Simulation summary

Crystal & Space group & System & Method & Result \\
\hline
epsilon-tantalum nitride & P6̄2m & (0001) plane strained biaxially by -0.8% & DFT-HSE06 & lowest optical-branch frequency at the BZ center (negative for an imaginary mode) 155.4 cm-1 \\
tetragonal Ti₆In₂O & P4/mmm & - & DFT-PBEsol & lowest optical-branch frequency at the BZ center (negative for an imaginary mode) 115.5 cm-1; phonon-induced electrical resistivity parallel to the basal plane at 300 K 95.96 micro-ohm cm; phonon resistivity ρ_ph parallel to c at T = 300 K 109.0 micro-ohm cm; electron-phonon coupling constant λ 0.575; electronic mean free path ℓ at 300 K 1.787 nm \\
monoclinic Cu₂PbO₂ & C2/c & - & PET-MAD-S 1.6 (machine-learned potential) & lowest optical-branch frequency at the BZ center (negative for an imaginary mode) 32.21 cm-1; mean κ_lat (T = 300 K) 2.923 W/(m·K); Tr(κ_L)/3 at 300 K with zero isotopic mass variance 2.939 W/(m·K) \\
monoclinic ScAlTe₃ & P2₁/m & - & PET-OMAD-S+D3(BJ) (machine-learned potential) & lowest optical-branch frequency at the BZ center (negative for an imaginary mode) 22.19 cm-1 \\
monoclinic PtSSe & C2/m & (100) plane strained biaxially by -1.2% & HSE06+D3(BJ) & lowest optical-branch frequency at the BZ center (negative for an imaginary mode) 105.6 cm-1 \\
CuMn2As2O8 & P-1 & - & DFT-PBEsol & lowest optical-branch frequency at the BZ center (negative for an imaginary mode) 91.41 cm-1 \\
orthorhombic InSbS₃ & Cmc2₁ & uniaxial strain ε = -2.4% along [010] & PET-OMat-S+D3(BJ) (machine-learned potential) & lowest optical-branch frequency at the BZ center (negative for an imaginary mode) 36.69 cm-1 \\
cubic ZrPd₂Al & Fm3̄m & fixed ZrPd₂In cell & DFT-PBEsol & lowest optical-branch frequency at the BZ center (negative for an imaginary mode) 40.31 cm-1 \\